crystal  symmetry  system  functional  remark  energy relative to the R3 order with 70% unlike pairs [meV/atom]
Li2NbBiO6  R3  R3 ordering, 50% unlike pairs  GGA-PBE  doubtful: it includes the strain energy of another functional's geometry  88.70